DFT results

## Pb2Y2O7 (space group Fd-3m), (211) surface, atoms: as cut
HSE06, as a correction to r2SCAN+rVV10 results
ionisation energy by HSE06: 6.03 eV
electron affinity by HSE06: 3.69 eV

## tetragonal ZnGa2SiP4(110) surface (space group I-42m)
HSE06, as a correction to r2SCAN+rVV10 results
ionisation energy by HSE06: 5.86 eV
electron affinity by HSE06 at the most stable face: 3.72 eV

## inverse trirutile Cr2WO6(110) surface (space group P4_2/mnm), against: TiO2
HSE06, as a correction to r2SCAN+rVV10 results
ionisation energy by HSE06: 7.94 eV
electron affinity by HSE06: 5.14 eV

## thortveitite-type cadmium diarsenate(110) surface
HSE06, as a correction to r2SCAN+rVV10 results
remark: about 0.5 eV more on a face of like energy
ionisation energy by HSE06: 7.98 eV
electron affinity by HSE06: 4.28 eV

## tetragonal KInTe2(110) surface (space group I4/mcm)
HSE06, as a correction to r2SCAN+rVV10 results
ionisation energy by HSE06: 3.68 eV
electron affinity by HSE06: 1.97 eV

## monoclinic RuSb3O7(11-1) surface (space group C2)
HSE06, as a correction to r2SCAN+rVV10 results
remark: from the mean of two faces 1.0 eV apart; a learned potential puts a cut that couldn't be used 0.05 J/m² lower; the crystal distorts in a learned potential
ionisation energy by HSE06: 5.37 eV
electron affinity by HSE06 at the most stable face: 4.73 eV

## orthorhombic trisodium vanadate(010) surface (space group Pmn2_1)
HSE06, as a correction to r2SCAN+rVV10 results
remark: about 0.4 eV less on a face of like energy
ionisation energy by HSE06: 6.28 eV
electron affinity by HSE06 at the most stable face: 0.52 eV

## rhombohedral IGZO(11-20) surface (space group R3m)
HSE06, as a correction to r2SCAN+rVV10 results
ionisation energy by HSE06: 6.94 eV
electron affinity by HSE06: 3.89 eV